Calculated properties

Within r²SCAN, MnIn in P4/mmm (remark: doubtful) is found to have a minimum optical phonon frequency ω_min at the Γ point (imaginary modes negative) of 133.7 cm-1.

the scandium indium aluminum nitride ScInAl2N4 in C2/m, monoclinic was studied in PET-OMat-S (machine-learned potential), where its minimum optical phonon frequency ω_min at the Γ point (imaginary modes negative) equals 162.7 cm-1, its average lattice thermal conductivity at 300 K equals 9.899 W m-1 K-1 and its average lattice thermal conductivity of the isotopically pure crystal at 300 K equals 9.905 W m-1 K-1.